Computed values

1. Mg₂Mn₂S₃Te in #160: DFT-r2SCAN (remark: doubtful) electron band mass 3.12 m₀
2. AgVO3 in R-3: DFT-PBEsol electron band mass 2.34 m₀
3. CaLa₂ZrO₆ in #146: DFT-r2SCAN (remark: doubtful) electron band mass 1.32 m₀
4. hexagonal perovskite BaNiO₃, (0001)-plane biaxial strain: -2%: DFT-PBEsol electron band mass 1.18 m₀
5. C3H9ClSn in P21/m, at 1 GPa: DFT (LDA) electron band mass 1.22 m₀
6. Cd5SnS5Se in Cm, on the lattice of Cd5ZnS5Se: DFT (LDA) electron band mass 0.40 m₀
7. SiGe₄ in #166, at a pressure of 3 GPa: DFT-PBEsol (remark: doubtful: the gap is so narrow that the bands may be inverted) electron band mass 0.28 m₀
8. C₆H₆BrN in #11: r2SCAN+D3(BJ) (remark: doubtful) electron band mass 4.23 m₀
9. K₂HgSiSe₄ in #121, lattice fixed to that of K₂HgGeSe₄: DFT-PBEsol (remark: doubtful) electron band mass 0.28 m₀
10. 2H-YCuO2 in P63/mmc, -1.2% biaxial strain in the (10-10) plane: MVS electron band mass 0.78 m₀
11. alpha-rhombohedral B, +2.4% biaxial (11-20) strain at constant perpendicular cell length: DFT (LDA) electron band mass 0.67 m₀; vs experiment: unstrained B (β-rhombohedral, R-3m): electron mass 4.5 m_e
12. La₂CrAlO₆ in #123: DFT-r2SCAN (remark: not the ground state) electron band mass 0.66 m₀
13. C₁₁H₁₅CuCl₂N₂O₂ in #1: HSE06+D3(BJ) (remark: doubtful) electron band mass 6.77 m₀
14. chalcopyrite CdSiP₂, uniaxial [110] strain of -2.4%: mTASK electron band mass 0.33 m₀
15. K2NiF4-type Ca₂SiO₄ in #139: rMS-RPBEl electron band mass 0.65 m₀
16. tetragonal BaWO₄: optB88-vdW (remark: doubtful) electron band mass 1.54 m₀